Simulation summary

Formula  Symmetry  Case  Functional  Remark  Lowest plasmon energy for the electric field along the most conductive direction or averaged over directions [eV]
MgHg2  #139  -  r2SCAN, for the best-conducting or the mean polarisation  -  7.88
YCuSn  P63mc  -  r2SCAN, for the best-conducting or the mean polarisation  above a zero of ε1 at 0.43 eV that is too damped to count  13.67
Ti3As  Pm-3n  wavelength: 800, thickness: 10  PBEsol, for the best-conducting or the mean polarisation  -  19.42
Rb2Zr5Se6S2  #164  -  r2SCAN, for the best-conducting or the mean polarisation  above a zero of ε1 at 1.76 eV that is too damped to count  15.11
monoclinic thorium dicarbide  -  -  r2SCAN, for the best-conducting or the mean polarisation  -  3.16
Y2InSi2  #127  -  r2SCAN, for the best-conducting or the mean polarisation  -  14.53
hexagonal ditantalum nitride  #162  -  r2SCAN, for the best-conducting or the mean polarisation  -  21.27
HfZrSiBr2  #156  -  r2SCAN+rVV10, for the best-conducting or the mean polarisation  -  18.85
ScTi3Fe8Si4  #221  -  r2SCAN, for the best-conducting or the mean polarisation  above a zero of ε1 at 0.43 eV that is too damped to count  21.13
ZrSBr  #59  wavelength: 633, thickness: 10  r2SCAN+rVV10, for the best-conducting or the mean polarisation  -  2.27
Na2Li2Cu4S5  #166  wavelength: 800, thickness: 10  r2SCAN, for the best-conducting or the mean polarisation  -  2.00
ScCrC2  #194  -  r2SCAN, for the best-conducting or the mean polarisation  above a zero of ε1 at 1.44 eV that is too damped to count  11.50
Ba2SnBi2  #71  -  r2SCAN+rVV10, for the best-conducting or the mean polarisation  above a zero of ε1 at 0.60 eV that is too damped to count  10.05
KPd3IrTe5  #160  -  r2SCAN+rVV10, for the best-conducting or the mean polarisation  above a zero of ε1 at 0.83 eV that is too damped to count  16.43
NaGa4  I4/mmm  -  r2SCAN, for the best-conducting or the mean polarisation  above a zero of ε1 at 1.38 eV that is too damped to count  13.31
NaIr2B2  Fddd  -  r2SCAN, for the best-conducting or the mean polarisation  -  13.12
SrMg2Ag  #63  wavelength: 300, thickness: 10  PBE, for the best-conducting or the mean polarisation  -  8.97
Lu3N2  #166  -  r2SCAN, for the best-conducting or the mean polarisation  -  14.87
LiMgPtGe  #216  -  r2SCAN, for the best-conducting or the mean polarisation  -  2.11
InNbS2  #187  -  r2SCAN+rVV10, for the best-conducting or the mean polarisation  -  19.52
Cu3Al  #139  -  r2SCAN, for the best-conducting or the mean polarisation  -  17.93
LiNiN  P4/mmm  -  r2SCAN+rVV10, for the best-conducting or the mean polarisation  -  5.75
Ca2C6Te  P-3m1  wavelength: 633, thickness: 10  PBE, for the best-conducting or the mean polarisation  -  2.26
YPtZn  #62  -  r2SCAN+rVV10, for the best-conducting or the mean polarisation  -  13.19
ScRhSi  #62  -  r2SCAN+rVV10, for the best-conducting or the mean polarisation  -  18.30
PdTeBr  #131  -  r2SCAN+rVV10, for the best-conducting or the mean polarisation  -  4.00
BaPd2Ge2  I4/mmm  wavelength: 633, thickness: 10  PBEsol, for the best-conducting or the mean polarisation  above a zero of ε1 at 1.44 eV that is too damped to count  11.87
MgAlGe  #129  wavelength: 250, thickness: 10  PBEsol, for the best-conducting or the mean polarisation  above a zero of ε1 at 1.88 eV that is too damped to count  14.47
Rh5Cd2In37  #89  wavelength: 633, thickness: 10  r2SCAN, for the best-conducting or the mean polarisation  -  12.44
MgPtSi  Pnma  -  r2SCAN, for the best-conducting or the mean polarisation  -  17.38
NaCaAl4  F-43m  wavelength: 633, thickness: 10  PBEsol, for the best-conducting or the mean polarisation  -  12.57
YZrSb  I4/mmm  -  r2SCAN, for the best-conducting or the mean polarisation  -  15.90